{"formula": "tetragonal BaO₃Ti", "sg": "P4mm", "case": "substitutional vanadium impurity at the titanium site", "xc": "DFT (r2SCAN)", "remark": "the perfect host is probably unstable at 0 K", "local moment on the V atom (charge -2, in its PAW sphere) [μB]": 2.14}